First-principles data

## hydroxylated α-cristobalite SiO₂(101) (single silanols, 4.9 OH/nm²), C atom (in C8H24GeO2SbSi2; bonded to 3 H and O; one of 2 alike) of the adsorbed product of the step O-Ge(OMe)3* + Sb(SiMe3)3 → O-Ge(OMe)2(Sb(SiMe3)2)* + SiMe3(OMe) (earlier: Ge(OMe)4 binds at O-H and loses OMe as MeOH), surface concentration Γ = 0.61 nm⁻²
r2SCAN ΔSCF on r2SCAN+rVV10 geometries results
remark: not checked against measurements; the product may have lower forms; less sure, as electrons probably drifted into a level that the hole pulls down
core-level C 1s binding-energy shift (relative to C bonded to 3 H and O in gaseous Ge(OMe)4): -0.28 eV
final-state (screening) part of the C 1s shift (relative to C bonded to 3 H and O in gaseous Ge(OMe)4): -1.01 eV

## hydrogen interstitial (H_i) in a-In-Ga-Zn-O with In:Ga:Zn = 1:3:6, EF = E_CBM, μ = ½E(H₂)
r2SCAN results
remark: a learned potential made the glass; the activation energy is too high, to judge by measurements
standard deviation across samples of the minimum formation energy plus long-range diffusion barrier, charge +1: 0.07 eV